PBEsol on rescaled r2SCAN geometries predicts that N trapped at a vacancy of Mo in Mo2C (space group Pbcn) (N next to 5 Mo, host C displaced off the lattice sites, including the vacancy's formation, N taken from N2 gas, removed Mo referred to the pure element) (remark: not checked against measurements) has an E_sol (no ZPE) of 2.23 eV and a ΔE_sol (with r2SCAN ZPE correction) of 2.25 eV.

PBEsol on HSE06 geometries predicts that Y substituting for Ge (Y_{Ge}) in rutile germanium dioxide (space group P4₂/mnm) (charge +1, spin 1, about C2v symmetry, nucleus: O with 2 Ge at 1.82 Å and 1 Y at 2.11 Å, 2.88 Å from the atom with the most spin, mean of 2 alike) (remark: not a gapped ground state in this method; the sign means little, as η is near 1) has a ¹⁷O quadrupolar coupling constant C_Q of -5.72 MHz.

LAK on r2SCAN geometries gives an O atom (bonded to 1 In, 2 Ga and 1 Zn; 3.70 Å from the defect) at an O vacancy (charge +2; the missing O was bonded to 2 Ga and 1 Zn; nearest metals Ga at 2.5 Å, Zn at 2.7 Å, Ga at 2.7 Å, Ga at 2.9 Å and Ga at 3.1 Å) in amorphous In-Ga-Zn oxide (In:Ga:Zn = 1:2:1) (remark: such values missed their lab check; a learned potential made the glass) an electric quadrupole coupling constant C_Q of the O-17 nucleus of 1.32 MHz.

optB88-vdW on rev-vdW-DF2 geometries predicts that an ordered monolayer of the phosphonic acid C18H39O3P (R-PO(OH)2 → RPO3* + H2, R = octadecyl) on pristine Au(111) (3.43 molecules/nm², 1 per cell) (remark: not checked against measurements; noisy by about 0.05 eV; without the herringbone reconstruction) has a surface work function prior to functionalisation of 5.49 eV.

r2SCAN meta-GGA gives Zr substituting for Sc (Zr_{Sc}) in cubic scandium oxide (charge +1, on the Sc site with 6 O at 2.08 to 2.16 Å, atom: Sc with 6 O at 2.08 to 2.16 Å, 3.3 Å from the defect) a ground-state Bader charge of Sc of 2.08 e and a shift in the QTAIM atomic charge of Sc from its value in the defect-free crystal of 0.00 e.

r2SCAN+rVV10 predicts that Ag on 1L 1T-HfS₂ (one adsorbed atom) (remark: this method missed its lab check on barriers; may depend on the cell and k-mesh) has an adatom migration barrier for hopping in the most favourable direction of 0.159 eV.

HISS gives the Cl–C complex (Clᵢ–C_{Si}) in diamond cubic silicon (spin-polarized, total moment 1 μB at charge state 0 and 0 μB at charge state -1, not the lowest-energy structure but a metastable one at charge state 0) (remark: it has rearranged away from the named sites; such values missed their lab check) an E_opt (vertical), electron photoionization to the conduction band from charge -1 of 0.33 eV and a vertical photoluminescence energy for hole capture at charge -1 of 1.09 eV.

r2SCAN molecular dynamics gives a primary knock-on indium atom in indium phosphide (space group F4̄3m) (individual trajectory, 144-atom cell, T = 0 K, struck atom bound to 4 P atoms and given 11.9 eV of kinetic energy, directed about 3° from [111] and 3° from the direction of a bonding partner, P atom 2.5 Å forward along the recoil axis at a lateral offset of 0.1 Å) a potential energy increase ΔU with respect to the ideal lattice after 73.28 fs of 8.69 eV, a potential energy increase ΔU with respect to the ideal lattice after 114.93 fs of 8.84 eV, a potential energy increase ΔU with respect to the ideal lattice after 167.11 fs of 9.66 eV, a potential energy increase ΔU with respect to the ideal lattice after 250.59 fs of 9.91 eV, a potential energy increase ΔU with respect to the ideal lattice after 375.81 fs of 9.65 eV and a potential energy increase ΔU with respect to the ideal lattice after 558.42 fs of 9.65 eV.

r2SCAN meta-GGA gives Mg-Si co-doped h-BN-like Al₀.₆₇Sc₀.₃₃N (2.08% Mg, 2.08% Si of cation sites), constrained to be planar (stress-free, Al₃₀Sc₁₆SiMgN₄₈ SQS supercell, one configuration) (remark: not checked against measurements) a relative energy (wurtzite phase = 0) of 85.8 meV per formula unit.

r2SCAN meta-GGA predicts that Y diffusing by the vacancy mechanism in zirconium nitride (space group Fm3̄m) (occupying the Zr lattice site, associated with a missing Zr atom) (remark: this method missed its lab check) has an extrinsic diffusion activation energy (fixed vacancy concentration) of 4.35 eV.

HSE06 hybrid DFT gives interstitial O near the interface of a-SiO₂ on a-InGaZnO₄ (interface model 2) (d = 0.4 Å from interface 2 into a-SiO₂, bonding: 2 O (q = +2), 1 Si + 2 Zn (q = -2)) (remark: one site in one model; the defect moves or rebonds away from this site) a total spin magnetisation in charge state -2 of 0.00 μB, a d_min of the O atom (bond to Si, q = -2) of 1.816 Å and an IAO-based partial atomic charge on O at total charge -2 of -1.19 e.

r2SCAN on r2SCAN+rVV10 geometries gives a C atom (in C6H14N; bonded to H, N and 2 C; one of 2 alike) of the adsorbed product of the step SiH3(NiPr2) → SiH3* + NiPr2* on bare (110) face of GaAs (adsorption density 0.74 nm⁻²) (remark: the product may have lower forms) a Bader charge on C in the ground state of 0.40 e, a final-state partial charge on C from Bader analysis, including the charge of the core hole of -0.70 e and a screening electrons gained by the adsorbate with the core hole (Bader count, which overstates charge transfer) of 0.22.

LAK on r2SCAN geometries gives an O atom (bonded to 3 Ga; 2.07 Å from the defect) at an O vacancy (charge +2; the missing O was bonded to 4 Ga; nearest metals Ga at 2.1 Å, Ga at 2.2 Å, Ga at 2.3 Å, Ga at 2.5 Å and Ga at 3.4 Å) in Ga₂O₃ (amorphous) (remark: such values missed their lab check; a learned potential made the glass) an electric quadrupole coupling constant C_Q of the O-17 nucleus of 4.38 MHz.

rev-vdW-DF2 gives CH₃OH(ads) → CH₃O(ads) + H(ads) on Mo(110) at a (CH₃)₃CN precoverage of 2.9 nm⁻² (in-plane cell area 1.75 nm²) an O-H separation at the saddle point for the dissociating bond of 1.14 Å, a magnitude of the imaginary frequency at the transition state in the rigid-slab approximation of 605 cm^-1, a net adsorbate charge at the transition state from Bader analysis of -0.33 e and a zero-point energy correction to the forward activation energy of -0.16 eV.

dielectric-dependent r2SCAN hybrid on r2SCAN geometries predicts that copper on the zinc sublattice at the S-core 30° Shockley partial dislocation in zinc sulfide (space group F4̄3m) (Burgers vector 1/6⟨112⟩, line along ⟨110⟩, glide plane (111), core structure: glide set, unreconstructed, one defect per 15.2 Å of line) (remark: the same calculation in r2SCAN missed its lab check in Si; only the best place tried, as it's hardly bound or is repelled; includes the potential of a charged line, which depends on the cell) has a defect–dislocation binding energy at midgap E_F, q = +1 at the core and q = -1 in the bulk, positive for attraction of -0.26 eV.

r2SCAN meta-GGA gives N on O's site next to Si on Y's site in cubic Y2O3 (space group Ia-3) (charge +3, C1 symmetry) a length of the defect's N-O bond of 1.399 Å, a mean separation of the defect's silicon atom from 3 neighbouring oxygen atoms of 1.647 Å and a total spin moment m_spin of 1 μB.